Simulation summary

| compound | space group | system | functional | remark | average of the 12 shortest interatomic distances from the doping site [angstrom] |
|---|---|---|---|---|---|
| Pt<sub>2</sub>Cu<sub>3</sub> | P4/mmm, tetragonal | Fe<sub>Cu</sub> (site 2 of 4), with 8.33% iron | r2SCAN | doubtful: the cell, or its vacuum, may be too small for this result | 2.679 |